Simulation summary

DFT-r2SCAN predicts that the (1 0 0) surface plane of monoclinic cesium tetrafluoroantimonate (CsSbF4) (space group No. 5) (15.1 Å film) has an ionization potential of 7.02 eV.